O vacancy near the interface of amorphous HfO$_{2}$ on monolayer WSe$_{2}$, 6.3 Å into the amorphous HfO2 from interface 1, at a site bonded to 3 Hf by HISS (remark: one site in one model; one charge is only metastable; a nearby site is lower; a lower state of another sort isn't counted; includes a wider rearrangement of the stack; not converged with the cell's size; a lower structure may be missing; the same calculation in HSE06 missed its lab check) => CTL (+2/0) referenced to the VBM of single-layer WSe$_{2}$ 2.32 eV